gaseous AlCl3(PMe3), name: trichloro(trimethylphosphine)aluminium / ωB97X-D3(BJ) / Al-Cl distance (center to ligand): 2.119 Å / Al-P distance: 2.377 Å / Cl-Al-Cl angle: 116 degrees / Cl-Al-P angle: 102 degrees
product-side complex on the gas-phase ligand-exchange pathway from WCl₅ + AlH₃ to WHCl₄ + AlH₂Cl, multiplicity: doublet / ωB97X-V / Al-Cl distance (bond that the reaction forms): 2.09 Å / Al-Cl Mayer bond order (bond that the reaction forms): 1.20
gaseous AlCl(NMe2)2, name: chlorobis(dimethylamido)aluminium / ωB97X-D3(BJ) / Al-Cl distance: 2.104 Å / Al-N distance (center to ligand): 1.765 Å / smallest Cl-Al-N angle: 117 degrees / largest Cl-Al-N angle: 118 degrees / N-Al-N angle: 125 degrees
the product complex of the gas-phase ligand exchange WOCl4 + Al(N(CH3)2)3 → WO(N(CH3)2)Cl3 + Al(N(CH3)2)2Cl, singlet / ωB97X-D3(BJ) / Al-Cl distance (bond that the reaction forms): 2.23 Å / Al-Cl Mayer bond order (bond that the reaction forms): 0.75
RhCl₃ + Al(C₂H₅)₃ → Rh(C₂H₅)Cl₂ + Al(C₂H₅)₂Cl ligand-exchange transition state in the gas phase, singlet channel, step 2 out of 2 / ωB97X-D3(BJ) / Al-Cl distance (bond that the reaction forms): 2.12 Å / Al-Cl Mayer bond order (bond that the reaction forms): 1.09
intermediate in the gas-phase ligand metathesis TiCl₄ + Al(CH₃)₃ → Ti(CH₃)Cl₃ + Al(CH₃)₂Cl, spin singlet, original and newly formed bonds coexisting / ωB97X-D3(BJ) / Al-Cl distance (bond that the reaction forms): 2.20 Å / Al-Cl Mayer bond order (bond that the reaction forms): 0.77
pre-reactive complex for gas-phase ligand exchange between InCl₃ and Al(C₂H₅)₃ to form In(C₂H₅)Cl₂ and Al(C₂H₅)₂Cl, calculated as a singlet / ωB97X-D3(BJ) / Al-Cl distance (bond that the reaction forms): 2.50 Å / Al-Cl Mayer bond order (bond that the reaction forms): 0.38
gaseous AlHCl2 / PBE0-D3(BJ) / Al-Cl distance (centre to ligand): 2.081 Å / Al-H distance (centre to ligand): 1.561 Å / intrinsic atomic orbital charge on the central Al: 0.96 e / Bader charge on the central Al: 2.33 e
saddle point for the gas-phase AlCl₃ + Si₂H₆ → Al(SiH₃)Cl₂ + SiH₃Cl silylation reaction, on the singlet potential energy surface / ωB97X-D3(BJ) / Al-Cl distance (breaking bond): 2.27 Å / Al-Cl Mayer bond order (breaking bond): 0.69 / Si-Si distance (breaking bond): 2.98 Å / Si-Si Mayer bond order (breaking bond): 0.21 / Al-Si distance (forming bond): 2.43 Å / Al-Si Mayer bond order (forming bond): 0.78
the product complex of the gas-phase ligand exchange CoCl2 + AlH3 → CoHCl + AlH2Cl, quartet / ωB97X-D3(BJ) / Al-Cl distance (bond that the reaction forms): 2.28 Å / Al-Cl Mayer bond order (bond that the reaction forms): 0.64
the reactant complex of the gas-phase ligand exchange RhCl(CO)2 + Al(CH3)3 → Rh(CH3)(CO)2 + Al(CH3)2Cl, singlet / ωB97X-D3(BJ) / Al-Cl distance (bond that the reaction forms): 3.36 Å / Al-Cl Mayer bond order (bond that the reaction forms): 0.00
SiCl₄ + AlI₃ → SiCl₃I + AlClI₂ ligand-exchange transition state in the gas phase, on the singlet potential energy surface / ωB97X-D3(BJ) / Al-Cl distance (forming bond): 2.26 Å / Al-Cl Mayer bond order (forming bond): 0.70
gas-phase ligand exchange Ni(acac)2 + AlCl3 → Ni(acac)Cl + Al(acac)Cl2, acac: acetylacetonate / ωB97X-D3(BJ) / Al-Cl distance (reacting bond in the second reactant): 2.07 Å / Al-Cl Mayer bond order (reacting bond in the second reactant): 1.27 / Hirshfeld charge on the Al in the second reactant: 0.54 e
gaseous AlCl⁺, doublet, cation of: aluminium monochloride / ωB97X-D3(BJ) / Al-Cl distance: 2.018 Å
Al(CH₃)₂Cl + CH₃OH → Al(CH₃O)(CH₃)₂ + HCl (gas-phase protonolysis) / ωB97X-D3(BJ) / Al-Cl distance (reacting bond in the first reactant): 2.11 Å / Al-Cl Mayer bond order (reacting bond in the first reactant): 1.14 / Hirshfeld charge on the Al in the first reactant: 0.58 e / H-O distance (reacting bond in the second reactant): 0.96 Å / H-O Mayer bond order (reacting bond in the second reactant): 0.98
pre-reactive complex for the protonolysis reaction AlCl₃ + H₂O₂ → Al(OOH)Cl₂ + HCl in the gas phase, calculated as a singlet / ωB97X-D3(BJ) / Al-Cl distance (bond that the reaction breaks): 2.12 Å / Al-Cl Mayer bond order (bond that the reaction breaks): 1.08 / H-O distance (bond that the reaction breaks): 0.99 Å / H-O Mayer bond order (bond that the reaction breaks): 0.91 / Al-O distance (bond that the reaction forms): 1.96 Å / Al-O Mayer bond order (bond that the reaction forms): 0.58
product-side complex on the gas-phase ligand-exchange pathway from SnCl₂ + AlH₃ to SnHCl + AlH₂Cl, calculated as a singlet / ωB97X-D3(BJ) / Al-Cl distance (bond that the reaction forms): 2.10 Å / Al-Cl Mayer bond order (bond that the reaction forms): 1.16
an intermediate of the gas-phase ligand exchange Nb(CH3)3Cl2 + AlH3 → NbH(CH3)3Cl + AlH2Cl, singlet, with both the old and the new bonds / ωB97X-D3(BJ) / Al-Cl distance (bond that the reaction forms): 2.22 Å / Al-Cl Mayer bond order (bond that the reaction forms): 0.70
product-side complex on the gas-phase ligand-exchange pathway from RhCl₃ + Al(C₂H₅)₃ to Rh(C₂H₅)Cl₂ + Al(C₂H₅)₂Cl, calculated as a singlet / ωB97X-D3(BJ) / Al-Cl distance (bond that the reaction forms): 2.14 Å / Al-Cl Mayer bond order (bond that the reaction forms): 0.96
product-side complex on the gas-phase ligand-exchange pathway from MoCl₄ + AlH₃ to MoHCl₃ + AlH₂Cl, spin multiplicity 3 / ωB97X-D3(BJ) / Al-Cl distance (bond that the reaction forms): 2.10 Å / Al-Cl Mayer bond order (bond that the reaction forms): 1.18
WCl₆ + AlH(CH₃)₂ → WHCl₅ + Al(CH₃)₂Cl ligand-exchange transition state in the gas phase, on the singlet potential energy surface / ωB97X-D3(BJ) / Al-Cl distance (forming bond): 2.46 Å / Al-Cl Mayer bond order (forming bond): 0.33
intermediate of the gas-phase ligand exchange HfCl4 + Al(N(CH3)2)3 → Hf(N(CH3)2)Cl3 + Al(N(CH3)2)2Cl, spin singlet, original and newly formed bonds coexisting / ωB97X-D3(BJ) / Al-Cl distance (bond that the reaction forms): 2.25 Å / Al-Cl Mayer bond order (bond that the reaction forms): 0.80
pre-reaction complex of the gas-phase insertion Al(CH₃)₂Cl + SiCl₂ → Al(SiCl₃)(CH₃)₂, calculated as a singlet / ωB97X-D3(BJ) / Al-Cl distance (bond that the reaction breaks): 2.31 Å / Al-Cl Mayer bond order (bond that the reaction breaks): 0.60 / Al-Si distance (bond that the reaction forms): 3.29 Å / Al-Si Mayer bond order (bond that the reaction forms): 0.02 / Si-Cl distance (bond that the reaction forms): 2.33 Å / Si-Cl Mayer bond order (bond that the reaction forms): 0.68
pre-reactive complex for gas-phase ligand exchange between VOCl₃ and AlH₃ to form VH(O)Cl₂ and AlH₂Cl, calculated as a singlet / ωB97X-D3(BJ) / Al-Cl distance (bond that the reaction forms): 3.57 Å / Al-Cl Mayer bond order (bond that the reaction forms): 0.00